First-principles data

clean Si0.25Ge0.75(001)-2×1, reaction Si2H6(g) → Si2H5* + H* (dissociative adsorption) at the two atoms of one dimer (bare Si and bare Si), 2.51 nm² cell / RPBE//r2SCAN+rVV10 (remark: not checked against measurements; one random arrangement of the alloy) / adsorption energy before reaction, E(adsorbed) − E(separated) 0.13 eV / E_rxn (product vs. separated reactants) -1.52 eV